Compound  Symmetry  Theory  Result
BiCr2O8W  Cmmm  r2SCAN+U  quadrupole coupling size (Cr) 6.57 MHz; highest NQR line (Cr) 3.29 MHz; field gradient Vzz (W) 4.32 ×10²¹ V/m²; field gradient's asymmetry (W) 0.92
Na2ZnGeSe4  I-4  r2SCAN+rVV10  quadrupole coupling size (Ge) 13.0 MHz; highest NQR line (Ge) 2.17 MHz; field gradient Vzz (Se) 32.1 ×10²¹ V/m²; field gradient's asymmetry (Se) 0.43